Computed values

## BaSrCd2As4O14 in P1
DFT (PBEsol) results
energy of mixing from BaCdAs2O7 and SrCdAs2O7 in the P-1 structure: 4.079 meV/atom